Calculated properties

r²SCAN+U gives Mn₇O₈ (space group #82) a cell volume per atom of 13 Å3/atom. r²SCAN+rVV10 predicts that NaB₃O₅ (space group #14) has a heat of formation of -2.5 eV per atom. Measurements on Na2B6O10 (phase not stated) find a formation enthalpy of -4580.6 kJ/mol. PBE predicts that Tb₂PtAl₆Si₄ (space group #166) has a density ρ of 5.11 g/cc, an energy relative to competing phases of -3 meV atom⁻¹ and a DOS at E_F of 0.24 per eV per atom. r²SCAN+U predicts that MnCrGeO6 (space group Pnc2) has a heat of formation of -1.9 eV per atom.